Computed values

1. Ra$_2$ScPtO$_6$ (space group Fm$\bar{3}$m), neutral O interstitial (O$_{\mathrm{i}}$), 40-atom cell, μ$_i$ = μ$_i$(pure element): PBEsol formation energy 3.79 eV
2. TlAlF$_4$ (space group C2/c), neutral vacant F site (Va$_{\mathrm{F}}$) (1-fold site), 24-atom cell, μ$_i$ = μ$_i$(pure element): SevenNet-0 (machine-learned potential) formation energy 4.84 eV
3. KBiSSe (space group R3m), neutral Se interstitial (Se$_{\mathrm{i}}$), 28-atom cell, μ$_i$ = μ$_i$(pure element): BLYP (remark: doubtful: it includes the strain energy of another functional's geometry) formation energy 2.31 eV
4. Sr2Ir4SnSb3 (space group P-4m2), neutral Sb-on-Ir antisite (site 3 of 3), 30-atom cell, from the pure elements: MACE-MPA-0 (machine-learned potential) formation energy 1.23 eV
5. SrRuP (space group P4/nmm), neutral vacant Sr site (Va$_{\mathrm{Sr}}$), 24-atom cell, μ$_i$ = μ$_i$(pure element): r2SCAN formation energy 2.32 eV
6. Mo$_3$VSe$_8$ (space group Pmm2), neutral vacant Mo site (Va$_{\mathrm{Mo}}$) (site 3 of 3), 24-atom cell, μ$_i$ = μ$_i$(pure element): r2SCAN (remark: doubtful: it includes the strain energy of another functional's geometry) formation energy 5.51 eV
7. BaAg$_2$GeSeTe$_3$ (space group P1), neutral vacant Ag site (Va$_{\mathrm{Ag}}$) (site 1 of 2), 32-atom cell, μ$_i$ = μ$_i$(pure element): HSE06 (remark: doubtful: it includes the strain energy of another functional's geometry) formation energy 0.42 eV
8. Mo2CoNi (space group P4/mmm), neutral Co-on-Ni antisite, 32-atom cell, from the pure elements: PBEsol formation energy -0.02 eV
9. Sc$_3$AuO$_6$ (space group P$\bar{1}$), neutral Au on the Sc site (Au$_{\mathrm{Sc}}$) (6-fold site), 30-atom cell, μ$_i$ = μ$_i$(pure element): SevenNet-0 (machine-learned potential) formation energy 9.05 eV
10. Ti2V3Fe (space group R-3m), neutral Fe-on-V antisite, 24-atom cell, from the pure elements: optB88-vdW (remark: doubtful: it includes the strain energy of another functional's geometry) formation energy -0.64 eV
11. ordered ZnS$_{0.625}$Se$_{0.25}$Te$_{0.125}$ (space group P3m1), neutral Te on the Zn site (Te$_{\mathrm{Zn}}$) (site 5 of 8), 48-atom cell, μ$_i$ = μ$_i$(pure element): PET-OMat-S (machine-learned potential) formation energy 3.42 eV
12. ordered W$_{0.75}$Mo$_{0.25}$ (space group I4/mmm), neutral vacant W site (Va$_{\mathrm{W}}$) (site 3 of 3), tungsten-rich, 32 atoms/cell: r2SCAN formation energy 3.77 eV
13. ordered Cd$_{0.2}$Zn$_{0.8}$Se$_{0.8}$Te$_{0.2}$ (space group Cm), neutral Li in an interstitial position (Li$_{\mathrm{i}}$), 30-atom cell, μ$_i$ = μ$_i$(pure element): PBEsol formation energy -0.03 eV
14. Au$_3$In$_4$Sb$_2$ (space group P3m1), neutral In interstitial (In$_{\mathrm{i}}$), 36-atom cell, μ$_i$ = μ$_i$(pure element): PET-OMAD-S (machine-learned potential) (remark: doubtful: the cell, or its vacuum, may be too small for this result) formation energy 1.34 eV
15. Sc2Pd2Ag (space group P4/mbm), neutral Sc vacancy, 30-atom cell, from the pure elements: HSE06 (remark: doubtful: it includes the strain energy of another functional's geometry) formation energy 2.36 eV
16. La$_3$TiPd$_{12}$ (space group P4/mmm), neutral vacant Pd site (Va$_{\mathrm{Pd}}$) (site 5 of 5), 32-atom cell, μ$_i$ = μ$_i$(pure element): PBEsol formation energy 1.74 eV
17. Ti$_5$TaAl$_2$C$_4$ (space group P$\bar{3}$m1), neutral vacant Ti site (Va$_{\mathrm{Ti}}$) (site 1 of 3), 48-atom cell, μ$_i$ = μ$_i$(pure element): N12 (remark: doubtful: it includes the strain energy of another functional's geometry) formation energy 5.46 eV
18. Nb3MoS7Se (space group R3m), neutral S vacancy (site 1 of 7), 36-atom cell, from the pure elements: rVV10 formation energy 3.28 eV
19. TaCu$_3$Zn$_2$ (space group P4/mmm), neutral Cu on the Ta site (Cu$_{\mathrm{Ta}}$), 24-atom cell, μ$_i$ = μ$_i$(pure element): HSE06 (remark: doubtful: it includes the strain energy of another functional's geometry) formation energy 0.80 eV
20. Sn2GeSi (space group I-42d), neutral Ge-on-Sn antisite, 32-atom cell, from the pure elements: PBEsol formation energy 0.04 eV
21. BaIn$_2$Te$_4$ (space group P4/nbm), neutral vacant Te site (Va$_{\mathrm{Te}}$), 28-atom cell, μ$_i$ = μ$_i$(pure element): PBEsol formation energy 1.63 eV
22. Ga2PSb (space group P1), neutral Sb vacancy (site 1 of 3), 24-atom cell, from the pure elements: LDA (remark: doubtful: it includes the strain energy of another functional's geometry) formation energy 2.66 eV
23. Pd$_4$Cu$_3$Sn$_2$ (space group C2/m), neutral vacant Pd site (Va$_{\mathrm{Pd}}$) (next to 4 Cu, 4 Pd and 4 Sn), 36-atom cell, μ$_i$ = μ$_i$(pure element): r2SCAN+D3(BJ)-ATM formation energy 1.26 eV
24. K$_2$Sc$_2$As$_2$O (space group I4/mmm), neutral vacant O site (Va$_{\mathrm{O}}$), 35-atom cell, μ$_i$ = μ$_i$(pure element): HSE06 (remark: doubtful: it includes the strain energy of another functional's geometry) formation energy 6.54 eV
25. SnSb$_3$ (space group Pmm2), neutral vacant Sb site (Va$_{\mathrm{Sb}}$) (next to 6 Sb), tin-rich, 32 atoms/cell: r2SCAN (remark: doubtful) formation energy 1.26 eV
26. YbNi$_4$P$_2$ (space group P4$_2$/mnm), neutral vacant P site (Va$_{\mathrm{P}}$), 28-atom cell, μ$_i$ = μ$_i$(pure element): PET-OMat-S (machine-learned potential) formation energy 3.11 eV
27. MgPb2S2Se (space group I4/mmm), neutral Mg vacancy, 30-atom cell, from the pure elements: LAK (remark: doubtful: it includes the strain energy of another functional's geometry) formation energy 4.04 eV
28. Hg$_2$Zn$_5$Te$_7$ (space group I$\bar{4}$m2), neutral vacant Zn site (Va$_{\mathrm{Zn}}$) (site 1 of 3), 28-atom cell, μ$_i$ = μ$_i$(pure element): optB88-vdW (remark: doubtful: it includes the strain energy of another functional's geometry) formation energy 1.83 eV
29. BaAgO$_2$ (space group P4/mmm), neutral Ag on the Ba site (Ag$_{\mathrm{Ba}}$), 32-atom cell, μ$_i$ = μ$_i$(pure element): WC (remark: doubtful: it includes the strain energy of another functional's geometry) formation energy 7.46 eV
30. Sc$_4$AgGa$_2$Al (space group R$\bar{3}$m), neutral vacant Ag site (Va$_{\mathrm{Ag}}$), 32-atom cell, μ$_i$ = μ$_i$(pure element): PBEsol formation energy 1.04 eV
31. Cs$_2$NbCl$_4$I$_2$ (space group I4/mmm), neutral vacant Nb site (Va$_{\mathrm{Nb}}$), 36-atom cell, μ$_i$ = μ$_i$(pure element): r2SCAN formation energy 5.40 eV
32. NiGaSn (space group F$\bar{4}$3m), neutral O in an interstitial position (O$_{\mathrm{i}}$), 24-atom cell, μ$_i$ = μ$_i$(pure element): HSE06 (remark: doubtful: it includes the strain energy of another functional's geometry) formation energy 1.96 eV